Calculated properties

According to r²SCAN, of the electrons alone, at long wavelengths, K2LiVO4 (I-4) has a refractive index of 1.681 and a n_max − n_min of 0.015.
At the r²SCAN+rVV10 level, LiCu3HfTe4 (lithium copper hafnium telluride) (P-43m) shows a density of 6.43 g cm⁻³, a signed distance to the hull of all other phases (positive above) of 56 meV atom⁻¹ and an energy of cohesion of 3.93 eV atom⁻¹.
According to r²SCAN+rVV10, InTeCl (Pm) has a low-frequency dielectric constant of 10.3.
According to r2SCAN, Na3InCl4 (sodium indium chloride) (R3m) has a low-frequency dielectric constant of 15.3.
According to optB86b-vdW, MoI2F6 (Fmm2) has a computed E_gap of 0.00 eV.
At the PBEsol, Reuss's bound at 300 K level, MoAl11 (P-31m) shows a Reuss-averaged bulk modulus at 300 K (PBEsol) of 91.8 GPa.
At the r²SCAN+rVV10 level, Cd2ZrF8·6H2O (C2/c) shows a low-frequency dielectric constant of 6.1.
At the r²SCAN, for the best-conducting or the mean polarisation level, CaAl4 (I4/mmm) (remark: above a zero of ε1 at 1.46 eV that is too damped to count) shows an energy ħω_pl of the lowest plasma resonance (highest-conductivity or mean polarisation) of 13.48 eV.
At the r²SCAN+rVV10 level, Rh3Te4 (rhodium telluride) (C2/m) shows a density of 8.89 g cm⁻³, a signed distance to the hull of all other phases (positive above) of 2 meV atom⁻¹, an energy of cohesion of 4.36 eV atom⁻¹ and a density of states at the Fermi level of 0.41 per eV per atom.
At the r²SCAN+rVV10 level, Ga4P4Se3S13 (P1) shows an average effective mass of the heavier carrier of 0.94 m_0 and a ⟨m*⟩(heavier carrier)/⟨m*⟩(lighter carrier) of 1.06.
According to r²SCAN+rVV10, Zr2BCl2 (P-3m1) has a plasma frequency spread Δωp (max − min) of 4.16 eV.
At the r2SCAN level, CaMgRhH6 (calcium magnesium rhodium hydride) (F-43m) shows a density of 3.50 g cm⁻³, an energy of cohesion of 3.02 eV atom⁻¹ and a density of states at the Fermi level of 0.204 per eV per atom.
According to r²SCAN+rVV10, K2CdSn intermetallic (Cmcm) has an average electron effective mass of 0.51 m_0.
According to r2SCAN, ZrWRe2 intermetallic (Fm-3m) has a mean atomic volume of 16.4 Å³ per atom.
According to PBEsol with the coupling to phonons, Zr2NbCuZn2 intermetallic (P4/mmm) has a Sommerfeld coefficient of 16.89 mJ/(mol K²).
At the r2SCAN level, LuMgPd2 intermetallic (P63/mmc) shows a magnetic moment of 0.00 μB/atom.